Simulation summary

r2SCAN run on Ga5As4Sb in Cm, neutral vacant arsenic site (VAs) (site 4 of 4), 30-atom supercell finished: average outward displacement of the defect's nearest neighbors = -0.234 angstrom, maximum host-atom displacement = 0.923 angstrom
PBEsol run on ZrTaC2 in P4/mmm, neutral Ta-on-Zr antisite, 32-atom cell finished: average outward displacement of the defect's nearest neighbors = -0.044 angstrom, maximum host-atom displacement = 0.046 angstrom
PBE run on MgLaAuAl in F-43m, neutral lanthanum-on-aluminum antisite (LaAl), 32-atom supercell finished: average outward displacement of the defect's nearest neighbors = 0.148 angstrom, maximum host-atom displacement = 0.184 angstrom
PBE+D3(BJ) run on alpha-hafnium nitride chloride, neutral chlorine-on-nitrogen antisite (ClN), 24-atom supercell finished: average outward displacement of the defect's nearest neighbors = 0.049 angstrom, maximum host-atom displacement = 0.411 angstrom
PBEsol run on HfTiSi4 in Amm2, neutral Hf vacancy, 30-atom cell finished: average outward displacement of the defect's nearest neighbors = -0.129 angstrom, maximum host-atom displacement = 0.239 angstrom
PBEsol run on Cd5HgSe5Te in P3m1, neutral vacant cadmium site (VCd) (site 1 of 5), 36-atom supercell finished: average outward displacement of the defect's nearest neighbors = -0.418 angstrom, maximum host-atom displacement = 0.435 angstrom
PBEsol run on CoNi2Al3 in P-3m1, neutral Ni vacancy, 36-atom cell finished: average outward displacement of the defect's nearest neighbors = -0.073 angstrom, maximum host-atom displacement = 0.104 angstrom
PBEsol run on HfZrN2 in P-6m2, neutral zirconium-on-hafnium antisite (ZrHf), 36-atom supercell finished: average outward displacement of the defect's nearest neighbors = 0.022 angstrom, maximum host-atom displacement = 0.023 angstrom
r2SCAN run on Al3AsP2 in P3m1, neutral aluminum-on-phosphorus antisite (AlP) (site 2 of 2), 24-atom supercell finished: average outward displacement of the defect's nearest neighbors = 0.161 angstrom, maximum host-atom displacement = 0.220 angstrom
r2SCAN run on Ti2HfCN2 in Imm2, neutral Ti-on-Hf antisite, 30-atom cell finished: average outward displacement of the defect's nearest neighbors = -0.033 angstrom, maximum host-atom displacement = 0.046 angstrom
PBEsol run on MgZnSiO4 in Imma, neutral Zn vacancy, 28-atom cell finished: average outward displacement of the defect's nearest neighbors = 0.079 angstrom, maximum host-atom displacement = 0.150 angstrom
PBE run on Sn2Si3Ge5 in Cm, neutral vacant silicon site (VSi) (site 2 of 3), 30-atom supercell finished: average outward displacement of the defect's nearest neighbors = -0.529 angstrom, maximum host-atom displacement = 1.991 angstrom
PBEsol run on SiO2 (silica) in C2, neutral vacant silicon site (VSi) (site 1 of 3), 24-atom supercell finished: average outward displacement of the defect's nearest neighbors = -0.039 angstrom, maximum host-atom displacement = 0.859 angstrom
PBE+D3(BJ) run on BiSb3S2Te4 in Cm, neutral vacant tellurium site (VTe) (site 4 of 4), 30-atom supercell finished: average outward displacement of the defect's nearest neighbors = -0.176 angstrom, maximum host-atom displacement = 0.413 angstrom
PBEsol run on GaAlP2 in R3m, neutral gallium-on-aluminum antisite (GaAl), 28-atom supercell finished: average outward displacement of the defect's nearest neighbors = -0.012 angstrom, maximum host-atom displacement = 0.019 angstrom
PBEsol run on GaAlPSb in Cm, neutral vacant antimony site (VSb), biaxial ε_∥ = -1.5%, (10-10) plane in the ordered lattice's basis, cell size 36 atoms finished: average outward displacement of the defect's nearest neighbors = -0.370 angstrom, maximum host-atom displacement = 0.680 angstrom
PBEsol run on zinc-blende mercury telluride, neutral vacant tellurium site (VTe), 32-atom supercell finished: average outward displacement of the defect's nearest neighbors = 0.602 angstrom, maximum host-atom displacement = 0.602 angstrom
PBEsol run on CdCaO2 in P-4m2, neutral Ca vacancy, 32-atom cell finished: average outward displacement of the defect's nearest neighbors = 0.282 angstrom, maximum host-atom displacement = 0.309 angstrom
PBEsol run on GaAlN2 in P3m1, neutral vacant nitrogen site (VN) (next to 1 Al and 3 Ga), 32-atom supercell finished: average outward displacement of the defect's nearest neighbors = -0.064 angstrom, maximum host-atom displacement = 0.083 angstrom
PBEsol run on Hg5In2Te8 in I-4m2, neutral vacant mercury site (VHg) (site 2 of 2), 30-atom supercell finished: average outward displacement of the defect's nearest neighbors = -0.536 angstrom, maximum host-atom displacement = 1.158 angstrom
PBEsol run on Ta2O5 (tantalum pentoxide) in Cmmm, neutral vacant oxygen site (VO) (site 1 of 3), 28-atom supercell finished: average outward displacement of the defect's nearest neighbors = -0.019 angstrom, maximum host-atom displacement = 0.143 angstrom
PBE run on HfNbN2 in P3m1, neutral Nb vacancy, 36-atom cell finished: average outward displacement of the defect's nearest neighbors = 0.111 angstrom, maximum host-atom displacement = 0.129 angstrom
PBE run on CdSe in Fm-3m, neutral Cd vacancy, 32-atom cell finished: average outward displacement of the defect's nearest neighbors = 0.145 angstrom, maximum host-atom displacement = 0.200 angstrom
r2SCAN run on D022 TiAl3 in I4/mmm, neutral Al vacancy (site 2 of 2), 36-atom cell finished: average outward displacement of the defect's nearest neighbors = -0.021 angstrom, maximum host-atom displacement = 0.035 angstrom